{"compound": "R-3c Ti2O3(01-12) on P63/mmc Ru(10-11)", "method": "r2SCAN+rVV10", "work of interfacial separation [J m-2]": 3.18, "smallest cross-interface atomic separation [Å]": 2.18, "contact potential difference Φ(film) − Φ(substrate) [eV]": -2.11}
{"compound": "film of tetragonal Ga₂AsP(100) [zincblende (110)] on cubic K₂Se(111), lattice match 3", "method": "r2SCAN+rVV10", "work of interfacial separation [J m-2]": 0.207, "smallest cross-interface atomic separation [Å]": 3.16, "interfacial dipole energy [eV]": 0.947}
{"compound": "F-43m NdPdBi(110) on F-43m BAs(110)", "method": "r2SCAN+rVV10", "work of interfacial separation [J m-2]": 1.45, "smallest cross-interface atomic separation [Å]": 2.47, "interfacial dipole energy [eV]": -1.20}
{"compound": "WTeS on MoSSe", "method": "r2SCAN+rVV10 with HSE06 band edges", "conduction band step from the bottom layer to the top layer [eV]": -0.712}
{"compound": "Tl(0001) on Al2O3(0001) (corundum structure)", "method": "r2SCAN+rVV10 with HSE06 band edges", "n-type Schottky barrier [eV]": 4.89}
{"compound": "film of cubic Sc₃InN(100) on tetragonal Ba₃SiO₅(001)", "method": "r2SCAN+rVV10", "smallest cross-interface atomic separation [Å]": 1.88, "interfacial dipole energy [eV]": 3.37}
{"compound": "Sc4SbTe4", "space_group": "C2/m", "method": "r2SCAN+rVV10", "density [g/cm³]": 5.44, "formation energy ΔEcp relative to the most competing phases [meV/atom]": 6, "cohesive energy [eV/atom]": 4.67, "total density of states (TDOS) at EF [per eV per atom]": 0.30}
{"compound": "film of AlB2-type YSi₂(101̄1) on orthorhombic Na₂PtO₂(001)", "method": "r2SCAN+rVV10", "smallest cross-interface atomic separation [Å]": 1.76, "interfacial dipole energy [eV]": 2.29}
{"compound": "orthorhombic SrHfO₃(001) with a tetragonal Sn(100) overlayer", "method": "r2SCAN+rVV10 with HSE06 band edges", "remark": "this method failed a lab check: a barrier's change between two metals on one substrate", "n-type Schottky barrier [eV]": 1.82, "p-type Schottky barrier [eV]": 3.92}
{"compound": "film of hexagonal AuSn(101̄0) on benitoite-type BaTiSi₃O₉(0001)", "method": "r2SCAN+rVV10", "smallest cross-interface atomic separation [Å]": 1.99}
{"compound": "rhombohedral RbSmS₂(0001)/orthorhombic MgTe₂O₅(010) interface", "method": "r2SCAN+rVV10 with HSE06 band edges", "remark": "4f levels left out", "valence band step from the substrate to the film [eV]": 2.69, "conduction band step from the substrate to the film [eV]": 2.50}
{"compound": "film of D022 NbGa₃(001) on tetragonal NbTe₄(110)", "method": "r2SCAN+rVV10", "work of interfacial separation [J m-2]": 1.20, "smallest cross-interface atomic separation [Å]": 2.74, "contact potential difference Φ(film) − Φ(substrate) [eV]": 0.412}
{"compound": "film of bcc W(110) on cubic CuBr(110)", "method": "r2SCAN+rVV10", "smallest cross-interface atomic separation [Å]": 2.55, "interfacial dipole energy [eV]": -0.139}
{"compound": "SrCa2O3", "space_group": "P-3m1", "method": "HSE06", "calculated band gap Eg [eV]": 5.0}
{"compound": "LuCoSn", "space_group": "Pnma", "method": "r2SCAN", "mean atomic volume [Å^3/atom]": 20}
{"compound": "Sr₃ZnNb₂O₉", "space_group": "P3̄m1", "method": "HSE06", "calculated minimum direct band gap [eV]": 4.62}
{"compound": "vertical ScOBr/W₀.₇₅Mo₀.₂₅S₂ heterostructure of monolayers", "method": "r2SCAN+rVV10", "E_bind [meV Å⁻²]": 12.6, "vdW gap width [Å]": 3.47, "interface dipole potential step [eV]": -0.0617}
{"compound": "ML WSSe (S side down) supported on NiTe₂", "method": "r2SCAN+rVV10 with HSE06 band edges", "remark": "this method failed a lab check: a barrier's change between two contacts, against spectra", "n-type Schottky barrier [eV]": 0.655, "p-type Schottky barrier [eV]": 1.28}
{"compound": "P21/c MoO2(010) on Fm-3m HfO2(111)", "method": "r2SCAN+rVV10", "remark": "this method failed a lab check: work of separation", "work of interfacial separation [J m-2]": 1.01}
{"compound": "film of orthorhombic Pt₂Ge₃(100) on bcc W(110), lattice match 2", "method": "r2SCAN+rVV10", "work of interfacial separation [J m-2]": 3.53, "smallest cross-interface atomic separation [Å]": 2.55, "contact potential difference Φ(film) − Φ(substrate) [eV]": -0.155}
{"compound": "amorphous SiO₂/HfO₂ with a mixed-oxide dipole layer (75% Dy, 25% Tl)", "method": "r2SCAN", "remark": "a learned potential made the glass", "threshold voltage shift ΔVth [V]": -0.504, "thickness gain [Å]": 2.56, "energy per cation with respect to the bulk crystalline oxide [eV]": -0.243}
{"compound": "film of C15 YRh₂(100) on tetragonal TiAl(001), lattice match 2", "method": "r2SCAN+rVV10", "work of interfacial separation [J m-2]": 4.43, "smallest cross-interface atomic separation [Å]": 2.38, "contact potential difference Φ(film) − Φ(substrate) [eV]": -0.341}
{"compound": "film of cubic GaAs(110) on rhombohedral NaInSe₂(101̄4)", "method": "r2SCAN+rVV10", "work of interfacial separation [J m-2]": 0.527, "smallest cross-interface atomic separation [Å]": 2.61, "interfacial dipole energy [eV]": 1.16}
{"compound": "P63mc MoN(10-10) on Fd-3m Si(110)", "method": "r2SCAN+rVV10", "smallest cross-interface atomic separation [Å]": 1.78, "interfacial dipole energy [eV]": 0.122}
{"compound": "Rh(111) on Bi2O3(−101) (bismite structure)", "method": "r2SCAN+rVV10", "interfacial spacing d [Å]": 2.15}
{"compound": "film of cubic CsH(111) on orthorhombic Ag₃PSe₄(010)", "method": "r2SCAN+rVV10", "work of interfacial separation [J m-2]": 0.202, "smallest cross-interface atomic separation [Å]": 3.68, "interfacial dipole energy [eV]": -2.06}
{"compound": "Mn3FeGe2", "space_group": "Amm2", "method": "r2SCAN", "enthalpy of formation [eV/atom]": -0.1}
{"compound": "Ti₂WSi₆", "space_group": "C222", "method": "PBEsol", "bulk modulus B0 [GPa]": 180}
{"compound": "amorphous AlTaO4 on GaN", "method": "dielectric-dependent PBE0", "remark": "a learned potential made the glass", "calculated dielectric film band gap (Eg) [eV]": 6.36}
{"compound": "trigonal CaO₂H₂(0001) with a fcc Cu(110) overlayer", "method": "r2SCAN+rVV10 with HSE06 band edges", "remark": "this method failed a lab check: a barrier's change between two metals on one substrate", "n-type Schottky barrier [eV]": 2.36, "p-type Schottky barrier [eV]": 3.78}
{"compound": "film of orthorhombic RbO(011) on trigonal BaZnO₂(0001), lattice match 3", "method": "r2SCAN+rVV10", "work of interfacial separation [J m-2]": 0.694, "smallest cross-interface atomic separation [Å]": 1.89, "interfacial dipole energy [eV]": -1.92}
{"compound": "vertical MoTeSe/MoSTe heterostructure of monolayers", "method": "r2SCAN+rVV10", "E_bind [meV Å⁻²]": 17.9, "vdW gap width [Å]": 3.71, "interface dipole potential step [eV]": 0.143}